| formula | symmetry | case | theory | 3rd-order/2nd-order force ratio in percent for thermal displacements with classical statistics | % of heat-carrying phonon scattering from 4ph processes | coherences' conductivity κC as a percentage of total lattice thermal conductivity |
|---|---|---|---|---|---|---|
| rhombohedral RbBe2(BO3)F2 | #155 | evaluated at temperature T = 300 K | r2SCAN | 14 | 21 | 8 |